DFT results

When the (110) surface of Hf2PdCu [P4/mmm] (9.2 Å film) is calculated with PBEsol, the calculated band gap is 0.0 eV.
We ran HSE06 on VMo [Fd-3m] and found that its calculated band gap is 0.0 eV.